formula; symmetry; theory; mean linear thermal expansion at 300 K by a learned potential [10⁻⁶/K]; mean linear thermal expansion from 300 to 1000 K by a learned potential [10⁻⁶/K]; mean Grüneisen parameter at 300 K by a learned potential; thermal pressure coefficient at 300 K by a learned potential [MPa/K]; thermal expansion along a at 300 K by a learned potential [10⁻⁶/K]; thermal expansion along b at 300 K by a learned potential [10⁻⁶/K]
Sc6Fe16Ga7; Fm-3m; a learned potential, quasi-harmonic to first order, on a structure that the potential relaxed and DFT didn't; 10.7; 11.3; 1.30; 3.46; 10.7; 10.7
CaMgNi4; F-43m; a learned potential, quasi-harmonic to first order, on a structure that the potential relaxed and DFT didn't; 13.5; 14.3; 1.55; 4.18; 13.5; 13.5